near-interface Si vacancy, SiO₂ on relaxed (001) Si₀.₂₅Ge₀.₇₅, 2.4 Å from interface 1 on the Si₀.₂₅Ge₀.₇₅ side, at a site with 2 Ge and 2 Si nearest neighbours
functional: DFT-r2SCAN
remark: one site in one model; the defect moves or rebonds away from this site; includes a wider rearrangement of the stack; its rebonding leaves an atom further out short of a bond; not converged with the cell's size; the same calculation in HSE06 missed its lab check
transition level above valence band of Si0.25Ge0.75 (-2/-3): 0.46 eV